trigonal NiPtFe2 (P3m1) / LDA / net magnetization: 1.55 μB per atom
monoclinic RuPt2CoSi4 (Pm), under an applied pressure of 4.5 GPa / GGA-PBEsol / net magnetization: 0.00 μB per atom
Co3Ni3Cd2C2 (P4mm), +1.5% biaxial strain in the (110) plane, other dimensions held / LDA / net magnetization: 0.00 μB per atom
HfVZr2S8 (C2/m) / GGA-PBE / net magnetization: 0.08 μB per atom
monoclinic H4MnO2BrCl (Cm), +1.5% strain applied along the [010] axis / GGA-PBE / net magnetization: 0.56 μB per atom
Fe3TlTe3 (P63/m), +2.4% uniaxial strain along [0001] / r²SCAN / net magnetization: 1.00 μB per atom
hexagonal Zn3Eu2Sr2Si5 (P-6m2) / PBE+U / net magnetization: 1.18 μB per atom
Ru2CoNi (P-6m2), on the lattice of Ru2PtNi / GGA-PBEsol / net magnetization: 0.21 μB per atom
VSe2, free-standing 2D crystal / PW91 (remark: doubtful) / net magnetization: 0.21 μB per atom
cubic VHfSi (F-43m) / GGA-PBEsol / net magnetization: 1.22 μB per atom
H12CuSnN2O6 (P-1), -3% biaxial strain in the (100) plane / rev-vdW-DF2 / net magnetization: 0.05 μB per atom
trigonal ZnMnSe2 (P3m1) / GGA-PBE / net magnetization: 1.25 μB per atom